DFT results

crystal & case & method & remark & result \\
\hline
amorphous In-Zn oxide (In:Zn = 1:5) & O atom (neighbours Zn at 1.96 Å (which has 4 O), Zn at 1.98 Å (4 O), Zn at 1.99 Å (4 O), In at 2.21 Å (4 O); 3.1 Å from the defect) at an O vacancy (charge +1; the missing O was bonded to 1 In and 3 Zn; nearest metals Zn at 2.0 Å, In at 2.0 Å, Zn at 2.3 Å, Zn at 2.4 Å and Zn at 3.6 Å) & HSE06 on r²SCAN geometries & a learned potential made the glass; this form is never the stable one in HSE06 & l = 0 component of the spin population in the atom's PAW augmentation sphere 0.004 electrons; l = 1 projected spin population in the atom's PAW augmentation sphere 0.046 electrons \\
amorphous In-Ga-Zn oxide (In:Ga:Zn = 1:3:2) & Ga atom (neighbours O at 1.79, 1.82 and 1.83 Å; nearest metal In at 2.87 Å; 2.52 Å from the defect) with the most spin in its sphere at an O vacancy holding one H (charge 0; as H on metal; the missing O was bonded to 2 Ga and 1 Zn; nearest metals Ga at 1.9 Å, Zn at 1.9 Å, Ga at 2.5 Å, Ga at 3.2 Å and In at 3.4 Å) & r²SCAN & a learned potential made the glass; this form is never the stable one in HSE06 & l = 0 component of the spin population in the atom's PAW augmentation sphere 0.055 electrons; l = 1 projected spin population in the atom's PAW augmentation sphere 0.076 electrons; spin-up minus spin-down d occupation in the atom's PAW sphere 0.015 electrons \\